{"compound": "monoclinic HfZrV2C2N2", "space_group": "No. 12", "method": "r2SCAN+D3(BJ)", "remark": "doubtful: it includes the strain energy of another functional's geometry", "formation energy [eV/atom]": -1.1}